{"compound": "Cs2LuAgCl6", "space_group": "Fm-3m", "system": "neutral Lu vacancy, 40-atom cell", "method": "RS-DDH", "computed widest gap near the Fermi level [eV]": 4.063, "net spin moment of the cell [μB]": 3, "largest spin moment on one atom [μB]": 0.456}
{"compound": "ScAg5O9", "space_group": "P1", "system": "middle pair", "method": "optB88-vdW", "computed widest gap near the Fermi level [eV]": 0.321, "computed gap between filled and empty levels [eV]": 0.321}
{"compound": "tetragonal zircon BiVO4", "space_group": "I41/amd", "method": "TM", "computed widest gap near the Fermi level [eV]": 2.621, "computed gap between filled and empty levels [eV]": 2.621}
{"compound": "NbZr2LaO8", "space_group": "No. 82", "method": "DD-RSH-CAM", "computed widest gap near the Fermi level [eV]": 5.921, "computed gap between filled and empty levels [eV]": 5.921}